Crystal  Symmetry  Method  Absorptive part of the interband relative permittivity at 0.5 eV  Absorptive part of the interband relative permittivity at 0.75 eV  Absorptive part of the interband relative permittivity at 1 eV  Absorptive part of the interband relative permittivity at 1.25 eV  Absorptive part of the interband relative permittivity at 1.5 eV  Absorptive part of the interband relative permittivity at 2 eV
orthorhombic La2AgZn3  No. 69  r²SCAN  87  46  39  33  26  14